Calculated properties

compound; symmetry; system; functional; remark; result
Sb₂S₃; -; sheet, -1.6% uniaxial strain along a shortest lattice vector; DFT-PBE; -; "elastic strain energy 1.787 meV atom⁻¹; uniaxial membrane stress (negative in compression) -1.183 N/m"
PbSe; -; sheet, +1% uniaxial strain in its plane, at right angles to a shortest lattice vector; PET-OMat-S (machine-learned potential); -; "elastic strain energy 0.450 meV atom⁻¹; uniaxial membrane stress (negative in compression) 0.304 N/m"
Se; #51; +3% biaxial strain in the (001) plane; r2SCAN+D3(BJ); doubtful; elastic strain energy 18.08 meV atom⁻¹
Nb2ZrO6; Immm; -0.75% biaxial strain in the (001) plane; SevenNet-l3i5 (machine-learned potential); -; "elastic strain energy 1.069 meV atom⁻¹; average in-plane stress (σxx + σyy)/2 (tensile > 0) -2.099 GPa"
InGaN2; P3m1; +1.5% uniaxial strain along [1-100], other dimensions held; GFN1-xTB (tight binding); -; "elastic strain energy 1.454 meV atom⁻¹; uniaxial stress (tension positive) 2.016 GPa"
1T-HfSe2; P-3m1; +4.5% shear strain between [11-20] and [0001]; PET-OMat-S+D3(BJ) (machine-learned potential); -; "elastic strain energy 2.542 meV atom⁻¹; shear stress component 0.722 GPa"
Nb3WO8; Cmmm; +1.5% biaxial strain in the (100) plane; CHGNet 0.3.0 (machine-learned potential); doubtful: it relaxed to a cell whose proportions differ from the given one's by over 8%; "elastic strain energy 5.212 meV atom⁻¹; average in-plane stress (σxx + σyy)/2 (tensile > 0) 4.405 GPa"
h-BN; -; +3% biaxial strain in the (0001) plane, other dimensions held; DFT (LDA); -; "elastic strain energy 50.86 meV atom⁻¹; average in-plane stress (σxx + σyy)/2 (tensile > 0) 28.91 GPa"
ordered In₀.₅Sc₀.₅N; #156; +2% biaxial strain in the (0001) plane, other dimensions held; PET-MAD-S 1.6 (machine-learned potential); -; "elastic strain energy 12.02 meV atom⁻¹; average in-plane stress (σxx + σyy)/2 (tensile > 0) 6.170 GPa"
Y₂Ru₂GeSi; #31; +1.5% uniaxial strain along [100]; PET-OMat-S (machine-learned potential); -; "elastic strain energy 1.453 meV atom⁻¹; uniaxial stress (tension positive) 1.722 GPa"
delta3-MoN; -; -0.5% biaxial strain in the (0001) plane; PET-OMAD-S (machine-learned potential); -; "elastic strain energy 0.814 meV atom⁻¹; average in-plane stress (σxx + σyy)/2 (tensile > 0) -2.700 GPa"
Zr₃Mo₃Bi₂; #155; -1% biaxial strain in the (0001) plane; PET-MAD-S 1.6 (machine-learned potential); -; "elastic strain energy 3.178 meV atom⁻¹; average in-plane stress (σxx + σyy)/2 (tensile > 0) -2.649 GPa"
CdHgTe2; R3m; +3% uniaxial strain along [0001]; DFT-PBEsol; -; "elastic strain energy 4.925 meV atom⁻¹; uniaxial stress (tension positive) 1.619 GPa"
SrNi₂As₂; #139; +2.4% biaxial strain in the (001) plane, other dimensions held; MACE-MPA-0 (machine-learned potential); -; "elastic strain energy 10.34 meV atom⁻¹; average in-plane stress (σxx + σyy)/2 (tensile > 0) 3.583 GPa"
Sr₂HfTiO₆; #25; -3% biaxial strain in the (100) plane; PET-OMat-S (machine-learned potential); -; "elastic strain energy 25.08 meV atom⁻¹; average in-plane stress (σxx + σyy)/2 (tensile > 0) -10.97 GPa"
VSe₂; -; sheet, +2% biaxial strain in its plane; SevenNet-0 (machine-learned potential); -; "elastic strain energy 4.157 meV atom⁻¹; average in-plane stress (tensile positive) 0.987 N/m"